Simulation summary

Si2H4O2SSe (Pc) by HSE06+D3 → computed E_g (direct) 4.474 eV, harmonic mean of the directional hole effective masses 2.676 m_0
Ir2Al3 (I4/mmm) by WC → volume per atom 14 Å3/atom
Fr2AgBr6 (Fm-3m) by r²SCAN → volume per atom 35 Å3/atom
CsCl-type cesium bromide (Pm-3m) by vdW-DF2 → computed band gap 4.1 eV [lab value: band gap 7.18 eV]
MnFe5Ni2 (P42/mmc) by r²SCAN → volume per atom 12 Å3/atom
AgCdSeF (P4/nmm), fixed AgPbSeF cell by HSE06 → density of states within about 0.2 eV of the Fermi energy 0.129 states/eV per atom
L12 Pt3In by HSE06 → computed band gap 0.0 eV [lab value: band gap 0 eV (Cu3Au type, a metal, no gap)]
AsOFCl2 (P21/c) by rev-vdW-DF2 → computed band gap 2.8 eV
sulfur (S) (Cmme) by r²SCAN+D3(BJ)+SOC → effective mass of electrons 0.26 m_0
pyrochlore calcium pyrotantalate, ε_[111] = +1.6%, uniaxial by HSEsol → computed band gap 3.7 eV
Au2CuIn (I-4m2) by r²SCAN → density of states within about 0.2 eV of the Fermi energy 0.283 states/eV per atom, Fermi velocity averaged over the Fermi surface 11.04 10⁵ m/s, ΔE (vs. Pmmn phase) 10.60 meV/atom
BaAl4O7 (C2/c) by HSE06 → computed E_g (direct) 5.439 eV
Mo2Ni3Au3 (Pmmn) by r²SCAN → volume per atom 14 Å3/atom
ScAlPAs (Cm) by PET-OMat-S+D3(BJ) (machine-learned potential) (remark: without LO-TO splitting) → highest Γ-point phonon frequency 438 cm⁻¹
C6H28N6S6Ge2 (P-1) by GGA-PBEsol → computed E_g (direct) 2.594 eV
Sn4Ge3Si3 (Imm2), -4.5% biaxial strain in the (001) plane by GFN1-xTB (tight binding) → strain energy E_s 26.96 meV/atom, average in-plane stress (tensile positive) -3.320 GPa
Cr2Rh3Cu (P4/mmm) by SevenNet-0 (machine-learned potential) → ΔH_f -0.1 eV atom⁻¹
ZrNi2In5 (I4/mmm), +1% (001) biaxial strain by PET-MAD-S 1.6 (machine-learned potential) → volume per atom 19 Å3/atom
RaMgAsH (P3m1) by PET-MAD-S 1.6 (machine-learned potential) → ΔH_f -0.9 eV atom⁻¹
CuHg2AlSe4 (Cm), ε_[001] = +2%, uniaxial by PET-MAD-S 1.6 (machine-learned potential) → strain energy E_s 0.883 meV/atom, uniaxial stress (+ tensile, − compressive) -0.090 GPa
C8H28F6N2O4V2 (P-1) by LDA → magnetic moment 0.0 μB per atom
RuCo2NiSi2 (P3m1) by r²SCAN (remark: doubtful) → volume per atom 11 Å3/atom
TaRh (Pnma) by r²SCAN-L → computed band gap 0.0 eV [lab value: TaRh (phase not stated): band gap 0 eV (a metal, no gap)]
C2H5N11O2 (P-1), under 4.5 GPa by M05-2X → computed E_g (direct) 5.958 eV
Ni2CuSe6 (C2/m) by GGA-PBEsol → elastic Debye temperature θ_D 237.6 K
In6WO12 (R-3), +0.75% (11-20) biaxial strain by CAM-B3LYP → computed band gap 6.7 eV
H-type lanthanum disilicate (P-1), ε_[010] = +1.6%, uniaxial by WC → computed band gap 4.6 eV
Ba2Y2O4IBr (P4mm) by r²SCAN → effective mass of electrons 0.63 m_0
ZrCu4Al8 (I4/mmm) by PBEsol+SOC → density of states within about 0.4 eV of the Fermi energy 0.346 states/eV per atom
GaAlO3 (Pnma) by GGA-PBEsol → strong-absorption onset (α = 10 μm⁻¹) 4.175 eV, reflectance R at λ = 589 nm 12.70 %, refractive index at 589 nm 2.107, imaginary part of the refractive index at 589 nm 0.000, refractive index at 193 nm 2.344, imaginary part of the refractive index at 193 nm 0.680
Y2Ni4AlGe3 (P-4m2) by r²SCAN → ΔH_f -0.7 eV atom⁻¹
NiPbBr6 (R-3) by HSE06 → volume per atom 29 Å3/atom